Calculated properties

Compound & Symmetry & Case & Theory & Calculated band gap [eV] \\
\hline
Al₃InSb₂As₂ & Cm, #8 & -0.8% equibiaxial strain in (010) & r²SCAN & 0.5 \\